Calculated properties

triclinic InTlP2Se6 (space group P-1, no. 2) by r²SCAN -> D_calc 5.03 g/cc, formation energy with respect to competing phases -11 meV per atom, cohesion energy 3.02 eV/atom
cubic YLi2Ge (space group Fm-3m, no. 225) by r²SCAN -> volume 16.9 Å³ per atom
rhombohedral Os3ReTh2 (space group R-3m, no. 166) by r²SCAN -> calculated bandgap 0.00 eV
cotunnite-type MnF2 (space group Pnma) by r2SCAN+U -> calculated smallest direct gap 4.29 eV; vs lab value: MnF2 (rutile, P42/mnm): band gap = 9.0 eV